First-principles data

According to binary-encounter-Bethe (BEB) theory on Hartree-Fock orbitals with an ωB97M-V threshold, gaseous GeF(NH2) (name: amidofluorogermanium) (remark: not checked against measurements) has a total ionisation cross section σ_ion for 100 eV electrons of 6.35 Å², a total ionisation cross section σ_ion for 200 eV electrons of 5.22 Å², a total ionisation cross section σ_ion for 500 eV electrons of 3.16 Å² and a total ionisation cross section σ_ion for 1000 eV electrons of 1.94 Å².
According to binary-encounter-Bethe (BEB) theory on Hartree-Fock orbitals with an ωB97M-V threshold, gaseous POCl (name: chlorooxophosphorus) (remark: not checked against measurements) has a total ionisation cross section σ_ion for 100 eV electrons of 6.88 Å², a total ionisation cross section σ_ion for 200 eV electrons of 5.53 Å², a total ionisation cross section σ_ion for 500 eV electrons of 3.27 Å² and a total ionisation cross section σ_ion for 1000 eV electrons of 1.98 Å².
According to binary-encounter-Bethe (BEB) theory on Hartree-Fock orbitals with an ωB97M-V threshold, gaseous NCl (name: nitrogen monochloride) (remark: not checked against measurements) has a total ionisation cross section σ_ion for 100 eV electrons of 4.47 Å², a total ionisation cross section σ_ion for 200 eV electrons of 3.61 Å², a total ionisation cross section σ_ion for 500 eV electrons of 2.14 Å² and a total ionisation cross section σ_ion for 1000 eV electrons of 1.30 Å².
At the binary-encounter-Bethe (BEB) theory on Hartree-Fock orbitals with an ωB97M-V threshold level, gaseous Si(OH)3(OMe) (name: trihydroxy(methoxy)silane) (remark: not checked against measurements) shows a total ionisation cross section σ_ion for 100 eV electrons of 11.4 Å², a total ionisation cross section σ_ion for 200 eV electrons of 9.77 Å², a total ionisation cross section σ_ion for 500 eV electrons of 6.07 Å² and a total ionisation cross section σ_ion for 1000 eV electrons of 3.76 Å².
At the binary-encounter-Bethe (BEB) theory on Hartree-Fock orbitals with an ωB97M-V threshold level, gaseous SnCl3(dmae) (name: trichloro(2-dimethylaminoethoxo)tin) (remark: not checked against measurements) shows a total ionisation cross section σ_ion for 100 eV electrons of 24.4 Å², a total ionisation cross section σ_ion for 200 eV electrons of 19.4 Å², a total ionisation cross section σ_ion for 500 eV electrons of 11.4 Å² and a total ionisation cross section σ_ion for 1000 eV electrons of 6.90 Å².
According to binary-encounter-Bethe (BEB) theory on Hartree-Fock orbitals with an ωB97M-V threshold, gaseous SiH2ClBr (name: bromochlorosilane) (remark: not checked against measurements) has a total ionisation cross section σ_ion for 100 eV electrons of 10.0 Å², a total ionisation cross section σ_ion for 200 eV electrons of 7.56 Å², a total ionisation cross section σ_ion for 500 eV electrons of 4.25 Å² and a total ionisation cross section σ_ion for 1000 eV electrons of 2.53 Å².
At the binary-encounter-Bethe (BEB) theory on Hartree-Fock orbitals with an ωB97M-V threshold level, gaseous InCl3(OH2) (name: aquatrichloroindium) (remark: not checked against measurements) shows a total ionisation cross section σ_ion for 100 eV electrons of 14.6 Å², a total ionisation cross section σ_ion for 200 eV electrons of 11.8 Å², a total ionisation cross section σ_ion for 500 eV electrons of 7.05 Å² and a total ionisation cross section σ_ion for 1000 eV electrons of 4.32 Å².
According to binary-encounter-Bethe (BEB) theory on Hartree-Fock orbitals with an ωB97M-V threshold, gaseous GeMe3(NCO) (name: (isocyanato)trimethylgermane) (remark: not checked against measurements) has a total ionisation cross section σ_ion for 100 eV electrons of 15.2 Å², a total ionisation cross section σ_ion for 200 eV electrons of 12.3 Å², a total ionisation cross section σ_ion for 500 eV electrons of 7.27 Å² and a total ionisation cross section σ_ion for 1000 eV electrons of 4.42 Å².